Computed values

compound	space group	system	theory	remark	result
Cl at the Σ11 (113)[1-10] symmetric tilt grain boundary in bcc Mo	-	one solute atom per 0.99 nm²	r2SCAN meta-GGA	not checked against measurements	surface binding energy of the solute relative to a substitutional site in bulk Mo, negative for binding, at the most stable site on either fracture surface -6.69 eV
Na–Te pair (neutral atoms, isolated)	-	lowest electronic state found, unrestricted calculation	scalar-relativistic r²SCAN	-	excess of α over β electrons at an interatomic distance of 0.7 Å 1; excess of α over β electrons at an interatomic distance of 0.8 Å 1; excess of α over β electrons at an interatomic distance of 0.9 Å 1; excess of α over β electrons at an interatomic distance of 1 Å 1; excess of α over β electrons at an interatomic distance of 1.1 Å 1; excess of α over β electrons at an interatomic distance of 1.2 Å 1
monoclinic HfO₂	P2₁/c	Y_Hf defect, -1 charge state, 1 × 10²⁰ defects per cm³, excluding scattering by free carriers, isotropic average	PBEsol (partly with r²SCAN force constants) + T-matrix and Boltzmann transport	the same calculation in r2SCAN missed its lab check on dopants that give free carriers; the defect's scattering is probably a little low; the host's anharmonic force constants fit less well than usual	lattice contribution to thermal conductivity at 300 K including boundary scattering with L_b = 20 nm 5.06 W m⁻¹ K⁻¹; lattice contribution to thermal conductivity at 300 K including boundary scattering with L_b = 100 nm 7.91 W m⁻¹ K⁻¹; lattice contribution to thermal conductivity at 300 K including boundary scattering with L_b = 1000 nm 11.0 W m⁻¹ K⁻¹
the reaction W((CH3)3CN)2(N(CH3)2)2* → W(CH3C(CH2)(CH3)N)((CH3)3CN)(N(CH3)2)2* + H* on W(110)	-	-	r²SCAN+rVV10//rev-vdW-DF2	this method puts whole depositions too far uphill	Δ_rE for separately adsorbed species -0.81 eV
NMe3 adsorbed on hydroxylated α-Al2O3(0001), with 15.3 bridging OH per nm²	-	coverage 0.73 per nm², intact	RPBE-D3//r²SCAN+rVV10	not checked against measurements	adsorption energy E_ads (negative = exothermic) -0.66 eV
amorphous SiO₂ surface with an OH density of 4.1 nm⁻²	-	reaction O-[C2H6ClSi]* + HfCl4 → O-HfCl3* + [C2H6ClSi]Cl at a full inhibitor layer of dichlorodimethylsilane (bound by SiMe2Cl2 + H* → SiC2H6Cl* + HCl; 2.8 per nm²), 1.45 nm² surface unit cell, gas-phase pressure of 10 Pa	transition-state theory on rev-vdW-DF2//r²SCAN+rVV10	not checked against measurements; one patch of a glass that a learned potential made; the slab has a lower form; with estimated vibrations	log10 of the rate constant from the adsorbed state in s⁻¹ at 250 °C -5.6
gas-phase ion-pair formation e⁻ + SiMe2(OMe)2 → SiMe2(OMe)⁺ + OCH3⁻ + e⁻	-	-	B2GP-PLYP-D3(BJ)//ωB97X-D3(BJ)	not checked against measurements	thermochemical threshold at 0 K 9.59 eV
glassy InGaZnO₄	-	In atom (bonded to 5 O; to 4 O without the defect; 2.63 Å from the defect) at interstitial H (charge -1; as H on metal; nearest metals Zn at 1.8 Å, In at 1.8 Å, In at 2.6 Å, In at 3.2 Å and Ga at 3.3 Å)	LAK on r²SCAN geometries	such values missed their lab check, which had only other elements; a learned potential made the glass; usually not the lowest form at this charge; includes a lasting rearrangement of the glass	¹¹⁵In quadrupolar coupling constant C_Q -260 MHz
Hf1 O4 Zr1	Pc	La_Hf defect, polar orthorhombic phase, Hf and Zr in alternate (001) planes, charge +1, spin 1, about C1 symmetry, nucleus: O with 1 O at 2.08 Å, 2 Hf at 2.20 to 2.26 Å and 2 Zr at 2.21 to 2.32 Å, 6.37 Å from the atom with the most spin	PBEsol on HSE06 geometries	a lower, rearranged state exists; the defect's images may have set the spin's place	¹⁷O Fermi contact term -22.8 MHz; ¹⁷O dipolar hyperfine coupling T (A∥ = a_iso + 2T) -27.5 MHz; electric quadrupole interaction constant eQV_zz/h of O-17 -5.06 MHz; integrated spin magnetization in the atom's Voronoi volume 0.348 electrons
amorphous indium gallium zinc oxide with an atomic ratio of In:Ga:Zn = 5:1:6	-	Zn atom (bonded to 4 O; 2.30 Å from the defect) at an O vacancy holding one H (charge -1; as H on metal; the missing O was bonded to 1 In, 1 Ga and 2 Zn; nearest metals Zn at 1.9 Å, Ga at 1.9 Å, In at 2.2 Å, Zn at 2.3 Å and Zn at 3.4 Å)	LAK on r²SCAN geometries	such values missed their lab check; a learned potential made the glass; it may ionize in a larger cell; metals trap two of the electrons, and in HSE06 such forms are almost never as stable as charge +1	⁶⁷Zn NMR quadrupolar coupling parameter C_Q 35.2 MHz
amorphous TiO₂ surface with an OH density of 4.1 nm⁻²	-	reaction MoCl5 → MoCl4* + Cl* at a full inhibitor layer of aniline (bound by aniline + OH* → C6H6N* + H2O; 2.7 per nm²), less one molecule per cell,, 1.46 nm² surface unit cell, gas-phase pressure of 10 Pa	transition-state theory on r²SCAN+rVV10	not checked against measurements; one patch of a glass that a learned potential made; the product can fall back, so it assumes a further step that takes 1 s; with estimated vibrations	log10 of the net rate per site in s⁻¹ at 250 °C, for this reaction in the absence of competing ones -2.7; log10 of the net rate per site in s⁻¹ at 400 °C, for this reaction in the absence of competing ones -3.6; log10 of the net rate per site in s⁻¹ at 550 °C, for this reaction in the absence of competing ones -5.5
polar orthorhombic (Pca21) ZrO2 with Sc on 3.12% of the cation sites and Ta on 3.12% of the cation sites	-	stress-free, one quasi-random Zr30ScTaO64 cell, single domain, axis 1 the long one and 3 along the polarization as counted from fluorite	r²SCAN+rVV10	-	clamped-ion piezoelectric constant e33 0.66 C m⁻²; internal-strain contribution to the piezoelectric constant e33 -2.31 C m⁻²; frozen-ion elastic constant C33 425 GPa
N1 Ta1	P6̄m2	unsupported 1.78-nm-thick nanosheet with (101̄0) faces, made, thickness: 14 atomic layers, surfaces: nonequivalent, top termination: Ta, temperature: 300 K, current direction: [0001]	RPBE on rescaled r²SCAN geometries	not checked against measurements	width-normalised ballistic conductance for a chemical potential shift of -0.2 eV 9.00 G₀/nm; width-normalised ballistic conductance for a chemical potential shift of -0.1 eV 8.82 G₀/nm; width-normalised ballistic conductance for a chemical potential shift of +0.1 eV 5.25 G₀/nm; width-normalised ballistic conductance for a chemical potential shift of +0.2 eV 4.24 G₀/nm
reactant complex of the gas-phase reaction Al(CH3)3 + cyclo[NHSiH2NHSiH2] → Al(cyclo[NSiH2NHSiH2])(CH3)2 + CH4	-	singlet; second reactant: a molecular model of a silazane ring of two Si; surface modeled: silicon nitride	PW6B95-D3(BJ)//ωB97X-D3(BJ)	not checked against measurements; a structure keeps a stray imaginary mode	enthalpy change from the free reactants at 298 K -85.6 kJ/mol
atomic P on Ru(101̄5)	-	-	rev-vdW-DF2	-	total net Bader charge summed over the adsorbate atoms -0.28 e; adsorption-induced work function shift Δφ for a surface area of 1.35 nm² per adsorbate 0.06 eV; ω_max of the adsorbate (harmonic) 290 cm-1
CF₃C(O)CC(CF₃)O/θ-CuAl₂(001) (Al-terminated)	-	-	rev-vdW-DF2	-	smallest bond length between O of the adsorbate and Al of the surface 1.80 angstrom; smallest bond length between C of the adsorbate and Al of the surface 2.00 angstrom; longest O-C bond length in the adsorbate 1.52 angstrom; length of the longest C-C bond within the adsorbed species 1.52 angstrom; longest C-F bond length in the adsorbate 1.39 angstrom